Computed values

With rev-vdW-DF2 on r2SCAN+rVV10 geometries, we obtain for the reaction Si-C + CH3OH → Si-OCH3 + H-C of one molecule with one Si-C bond in hydrogenated amorphous silicon carbonitride (SiCN:H) with 39% H (modelled as Si36N22C28H54) (at one 1.92 Å bond picked for a low transition state, with the attacked Si bonded to 2 N and 2 C, and the leaving C to 1 H and 3 Si at angles of 93°, 102° and 146° to the bond) (remark: not checked against measurements; the glass is a bond-switching model) an E(pre-reaction complex) − E(empty glass) − E(free molecule) of -0.58 eV.
Calculations on the reaction Si-CH3 + CH3OH → Si-OCH3 + CH4 of one molecule with one Si-CH3 bond in organosilicate glass (SiCOH) with CH3/Si = 2/3 (Si27C18O45H54 model) (at one 1.84 Å bond picked for a low transition state and for a low product, with the attacked Si bonded to 3 O and 1 C, and the leaving C to 3 H and 1 Si at angles of 109°, 112° and 112° to the bond) with r2SCAN+rVV10 (remark: not checked against measurements; the glass is a bond-switching model) yield an E(pre-reaction complex) − E(empty glass) − E(free molecule) of -0.61 eV.
With rev-vdW-DF2 on r2SCAN+rVV10 geometries, we obtain for the reaction Si-N + H2 → Si-H + H-N of one molecule with one Si-N bond in a-Si3N4 (for one representative 1.74 Å Si–N bond, attacked Si coordinated by 4 N, leaving N by 3 Si, at 93° and 145° to the breaking bond) (remark: not checked against measurements; a learned potential made the glass) an E(pre-reaction complex) − E(empty glass) − E(free molecule) of 1.25 eV.
Calculations on the reaction Si-C + H2O → Si-OH + H-C of one molecule with one Si-C bond in amorphous silicon oxycarbide with 9% C and no H (modelled as Si42C10O64) (at one 1.89 Å bond picked as typical, with the attacked Si bonded to 2 O and 2 C, and the leaving C to 4 Si at angles of 84°, 103° and 112° to the bond) with PBE0-D3(BJ) on r2SCAN+rVV10 geometries (remark: not checked against measurements; the glass is a bond-switching model) yield an E(pre-reaction complex) − E(empty glass) − E(free molecule) of 0.13 eV.
With r2SCAN+rVV10, we obtain for the reaction Si-O + HF → Si-F + H-O of one molecule with one Si-O bond in a-Al2SiO5 (at one 1.57 Å bond chosen for a low-energy saddle point, where the Si under attack has 4 O neighbours and the leaving O has 1 Si and 1 Al, its other bond lying at 121° to this one) (remark: not checked against measurements; a learned potential made the glass; other bonds change too; the search is unsure in glasses with a metal) an E(pre-reaction complex) − E(empty glass) − E(free molecule) of -0.37 eV.
Calculations on the reaction Si-CH3 + NH3 → Si-NH2 + CH4 of one molecule with one Si-CH3 bond in amorphous carbon-doped silicon oxide (SiCOH) with a methyl/Si molar ratio of one third (represented by Si30C10O55H30) (single site chosen for a low-energy product: bond length 1.83 Å, Si under attack with 3 O and 1 C neighbors, departing C with 3 H and 1 Si neighbors and angles to the bond of 109°, 112° and 113°) with PBE0-D3(BJ) on r2SCAN+rVV10 geometries (remark: not checked against measurements; the glass is a bond-switching model) yield an E(pre-reaction complex) − E(empty glass) − E(free molecule) of 0.02 eV.
Calculations on the reaction B-O + HF → B-F + H-O of one molecule with one B-O bond in amorphous Si28B6P4O75 (BPSG, 3 B : 2 P : 14 Si) (at one 1.36 Å bond chosen for a low-energy saddle point, where the B under attack has 3 O neighbours and the leaving O has 1 B and 1 Si, its other bond lying at 139° to this one) with r2SCAN+rVV10 (remark: not checked against measurements; the glass is a bond-switching model) yield an E(pre-reaction complex) − E(empty glass) − E(free molecule) of -0.50 eV.
Calculations on the reaction Si-C + HF → Si-F + H-C of one molecule with one Si-C bond in hydrogenated amorphous silicon carbonitride (SiCN:H) with 21% H (modelled as Si46N32C26H28) (at one 1.91 Å bond picked as typical, with the attacked Si bonded to 2 N and 2 C, and the leaving C to 1 H and 3 Si at angles of 97°, 112° and 127° to the bond) with r2SCAN on r2SCAN+rVV10 geometries (remark: not checked against measurements; the glass is a bond-switching model; this glass's gap and easiest reactions may be those of defects) yield an E(pre-reaction complex) − E(empty glass) − E(free molecule) of -0.45 eV.
Calculations on the reaction Si-N + HF → Si-F + H-N of one molecule with one Si-N bond in amorphous Si28B24N54C8H10 cell representing SiBCN with 8 at.% H (at one representative 1.74 Å Si–N bond, attacked Si coordinated by 4 N, leaving N by 1 B and 2 Si at 116° and 121° to that bond) with r2SCAN on r2SCAN+rVV10 geometries (remark: not checked against measurements; the glass is a bond-switching model; other bonds change too; this glass's gap and easiest reactions may be those of defects) yield an E(pre-reaction complex) − E(empty glass) − E(free molecule) of 0.28 eV.
Calculations on the reaction Si-N + HCl → Si-Cl + H-N of one molecule with one Si-N bond in amorphous Si40O40N18C10H14 cell representing SiOCN with 11 at.% H (one site selected as typical, initial bond length 1.81 Å, attacked Si linked to 2 O and 2 N, leaving-group N to 3 Si at 106° and 127° to the bond being broken) with r2SCAN+rVV10 (remark: not checked against measurements; the glass is a bond-switching model) yield an E(pre-reaction complex) − E(empty glass) − E(free molecule) of -0.08 eV.
Calculations on the reaction Si-OH + NH3 → Si-NH2 + H2O of one molecule with one Si-OH bond in amorphous SiO2 network averaging 1/6 OH group per Si atom (model stoichiometry Si36O75H6) (at one typical 1.61 Å bond of the attacked SiO4 unit, leaving O attached to 1 H and 1 Si, its other bond at 119° to this one) with r2SCAN on r2SCAN+rVV10 geometries (remark: not checked against measurements; the glass is a bond-switching model) yield an E(pre-reaction complex) − E(empty glass) − E(free molecule) of -0.24 eV.
With r2SCAN on r2SCAN+rVV10 geometries, we obtain for the reaction Si-Si + HF → Si-F + H-Si of one molecule with one Si-Si bond in silicon-rich a-SiN:H ([H] = 13 at.%, cell composition Si52N56H16) (local environment of one typical 2.41 Å bond: 1 H, 2 N and 1 Si around the attacked Si, 3 N and 1 Si around the departing Si, with angles of 107°, 110° and 111° to the bond at the latter) (remark: not checked against measurements; the glass is a bond-switching model) an E(pre-reaction complex) − E(empty glass) − E(free molecule) of 0.08 eV.